Computed values

With r2SCAN+rVV10, we obtain for C6H4Cl2CoN2 in Pnma a Curie–Weiss θ of 27 K.

Calculations on KGdZnTe3 in Cmcm with r2SCAN+rVV10 yield a Curie–Weiss θ of -6.5 K.

With r2SCAN meta-GGA, we obtain for AgNi5Se8 in F-43m a Curie–Weiss θ of -153 K, a spin-wave exchange stiffness D of 2760 meV Å² and an exchange constant A of 5.6 pJ/m.

With r2SCAN meta-GGA, we obtain for Al4FeSc in Pmma, no. 51 (remark: The state that began with all its spins parallel has moments of quite other sizes, and lies 18 meV per spin above this order in r2SCAN, which is far less than in the model. So its spins don't follow the model, and none of these values can be relied on) a Curie–Weiss θ of -151 K and a smallest spin wave velocity of 100 km s⁻¹.

With r2SCAN meta-GGA, we obtain for AuCo6La12 in Im-3, no. 204 a Curie–Weiss θ of 148 K.

Calculations on Cr2CoSe4 in Fd-3m, no. 227 with r2SCAN meta-GGA yield a Curie–Weiss θ of -8.0 K.

Calculations on RuFeTaSc in F-43m, no. 216 with r2SCAN meta-GGA (remark: The state that began with all its spins parallel has lost its moments, and lies 9.5 meV per spin above this order in r2SCAN, which is far less than parallel spins do in the model. So its spins don't follow the model, and none of these values can be relied on) yield a Curie–Weiss θ of -107 K.

With r2SCAN meta-GGA, we obtain for CoCa2 in I4/mmm, no. 139 (remark: With all its spins parallel, the crystal lies 106 meV per spin above this order in r2SCAN, which is far more than in the model. So its spins don't follow the model, and none of these values can be relied on) a Curie–Weiss θ of 165 K and a fastest spin-wave speed of 100 km s⁻¹.